Simulation summary

| Compound | Symmetry | Case | Theory | Computed band gap [eV] | experimental value |
|---|---|---|---|---|---|
| As₂BaO₈Ti | P3̄, #147 | - | HSE06 | 4.67 | - |
| BaAs2P | C2/m | - | HISS | 1.22 | - |
| AuIn₂PtTi₂ | P6̄m2, #187 | - | HSE06 | 0.00 | - |
| C₃Nb₂Ti₂ | R3m, #160 | - | PBEsol | 0.00 | - |
| BiMgRb | P4/nmm, #129 | - | PBEsol0 | 1.48 | - |
| Br₆PbRbTl | P312, #149 | +1.5% biaxial strain in the (11-20) plane, other dimensions held | DD-r2SCANH | 3.41 | - |
| CSi₃Sn₂ | Imm2, #44 | -0.75% biaxial strain in the (100) plane | mBEEF | 0.00 | - |
| sphalerite zinc monoselenide | - | +5.4% shear strain between [110] and [001] | HSEsol | 2.09 | unstrained ZnSe (cubic, F-43m): band gap 2.8 eV |
| AlAsLaP | Cm, #8 | - | HISS+SOC | 0.83 | - |
| Ca3Lu4O9 | R32 | - | HSE06 | 5.09 | - |
| BY₂ | R3̄m, #166 | - | HSE06 | 0.00 | - |
| AlInS₂ | C2, #5 | - | PBE0 | 2.51 | - |
| Br₄NbOTl | C2, #5 | at 3 GPa | SCAN+rVV10 | 1.09 | - |
| HTaTe₂ | R3m, #160 | - | MS-PBEl | 1.31 | - |
| FeCu3 | P4/mmm | - | r2SCAN | 0.00 | - |
| Al₈AsP₇ | R3m, #160 | - | r2SCAN+D4 | 1.62 | - |